We ran DFT (r2SCAN) on BeCsF5Mg in P1, #1 and found that its min. optical phonon freq. at Γ (imag. as negative) is 35.57 cm^-1.
We ran DFT-PBEsol on LiO4RbW in I-4, #82 and found that its min. optical phonon freq. at Γ (imag. as negative) is 65.30 cm^-1, its average ε_∞ is 2.563, its long-wavelength index of refraction (isotropic average) is 1.601 and its refractive index difference n_e − n_o is 0.005.
We ran DFT-PBEsol on Ba2PtAu in Amm2 and found that its min. optical phonon freq. at Γ (imag. as negative) is 53.32 cm^-1.
We ran PET-OMAD-S+D3(BJ) (machine-learned potential) on BaCaSe4Sr2 in P2/m, #10 ([100] axis strained uniaxially by -2%) and found that its min. optical phonon freq. at Γ (imag. as negative) is 58.23 cm^-1.
We ran DFT-PBEsol on Ge2Ni3Pd in P4mm, #99 and found that its min. optical phonon freq. at Γ (imag. as negative) is 93.34 cm^-1, its ab-plane electron-phonon resistivity at room temperature is 15.16 μΩ·cm, its c-axis resistivity due to electron-phonon scattering at room temperature is 18.92 μΩ·cm, its electron-phonon coupling constant λ is 0.145 and its electronic mean free path at room temperature is 18.60 nm.
When Al3CuNiPt in P4mm, #99 is calculated with PET-OMat-S (machine-learned potential), the min. optical phonon freq. at Γ (imag. as negative) is 83.22 cm^-1.
We ran hybrid DFT (HSE06) on Cu4S3O in I-42m (at 7.5 GPa) and found that its min. optical phonon freq. at Γ (imag. as negative) is 95.92 cm^-1.
When AuNi2Sn in Fm-3m, #225 is calculated with AM05, the min. optical phonon freq. at Γ (imag. as negative) is 136.8 cm^-1.
We ran DFT-PBEsol on ordered Hf0.5Ti0.5Mo3 in Cmmm, #65 and found that its min. optical phonon freq. at Γ (imag. as negative) is 145.9 cm^-1, its electron-phonon coupling constant λ is 0.359 and its electronic mean free path at room temperature is 10.02 nm.
When MnNi7 in Fm-3m is calculated with DFT (r2SCAN), the min. optical phonon freq. at Γ (imag. as negative) is 142.2 cm^-1.
When CoO6Sn2Zn in R3, #146 is calculated with SevenNet-l3i5 (machine-learned potential), the min. optical phonon freq. at Γ (imag. as negative) is 101.9 cm^-1.
We ran DFT-PBEsol on MgO2 in Pa-3 (-1.5% biaxial strain in the (001) plane) and found that its min. optical phonon freq. at Γ (imag. as negative) is 212.3 cm^-1.
We ran DFT (LDA) on Al2AsCuS2 in I-4m2, #119 and found that its min. optical phonon freq. at Γ (imag. as negative) is 74.54 cm^-1.
When B2Ga5InN8 in R3m, #160 is calculated with DFT-PBEsol, the min. optical phonon freq. at Γ (imag. as negative) is 48.36 cm^-1.
We ran DFT-PBEsol on MgZnInSn in P3m1 and found that its min. optical phonon freq. at Γ (imag. as negative) is 74.54 cm^-1, its ab-plane electron-phonon resistivity at room temperature is 28.33 μΩ·cm, its c-axis resistivity due to electron-phonon scattering at room temperature is 18.35 μΩ·cm, its electron-phonon coupling constant λ is 0.939 and its electronic mean free path at room temperature is 5.161 nm.
We ran rVV10 on FeC2N2S2 in C2/m (-1.5% uniaxial strain along [100]) (remark: not the ground state) and found that its min. optical phonon freq. at Γ (imag. as negative) is 110.0 cm^-1.